{"formula": "bare TiN (100) substrate", "case": "surface Ti atom (bonded to 5 N, and to N of the adsorbate; level with the adsorbate-free surface's top heavy atom; one of 2 alike) beside intact adsorbed Zr(NMe2)4, adsorbed at an areal density of 0.86/nm²", "xc": "RPBE ΔSCF on r2SCAN+rVV10 geometries", "remark": "its lab check passed, but had no case like this", "binding energy offset of the titanium 2p3/2 photoemission peak from the substrate's own peak [eV]": 0.14}
{"formula": "pristine C54 TiSi2(001)", "case": "surface Ti atom (bonded to 7 Si, and to O of the adsorbate; 0.1 Å below the adsorbate-free surface's top heavy atom) beside reacted NO (split into N (on Si and Ti) and O (on Si and Ti)), adsorbed at an areal density of 0.64/nm²", "xc": "r2SCAN ΔSCF on r2SCAN+rVV10 geometries", "remark": "its lab check passed, but had no case like this; the thin slab distorts; the surface is metastable, as it has a lower form; other products may be lower", "binding energy offset of the titanium 2p3/2 photoemission peak from the substrate's own peak [eV]": 0.39, "Ti 2p3/2 core-level shift excluding final-state screening, relative to the same line of the substrate [eV]": 0.75, "Ti 2p3/2 XPS shift due to final-state effects, measured from the substrate's own peak [eV]": -0.36}